Simulation summary

HSE06 ΔSCF on r²SCAN geometries run on C-type Sc₂O₃, N-vacancy pair (N_O–V_O), charge -1, atom: Sc with 1 N at 2.10 Å and 4 O at 2.12 to 2.20 Å, 2.1 Å from the defect (remark: such values missed their lab check, which had only other elements) finished: Sc 2p core-level shift relative to the same site in the perfect crystal = -1.98 eV, Sc 2p XPS chemical shift vs. the mean of all scandium sites in the defect-free crystal = -2.01 eV